Calculated properties

Q: What does DFT-PBEsol give for Zr2Ti2GaAl3 [P2/m] (remark: doubtful: it includes the strain energy of another functional's geometry)?
A: The alloy formation enthalpy from the Pmmm parent compounds Ti4GaAl3 and Zr4GaAl3 is 35.90 meV per atom.